Simulation summary

| compound | case | theory | remark | C_Q (e²qQ/h) of ⁶⁷Zn [MHz] | asymmetry parameter η of the electric field gradient tensor |
|---|---|---|---|---|---|
| a-InGaZnO4 at a low density of 5.53 g/cm³ | Zn atom (neighbours O at 1.87, 1.95 and 2.19 Å; H at 1.69 Å; nearest metal Ga at 2.91 Å; 1.69 Å from the defect) at an O vacancy holding one H (charge -1; as H on metal; the missing O was bonded to 1 Ga and 3 Zn; nearest metals Zn at 2.0 Å, Ga at 2.2 Å, Zn at 2.5 Å, Zn at 2.5 Å and Zn at 2.7 Å) | HSE06 on r²SCAN geometries | such values missed their lab check; a learned potential made the glass; it may ionize in a larger cell; metals trap two of the electrons, and in HSE06 such forms are almost never as stable as charge +1 | 23.8 | 0.61 |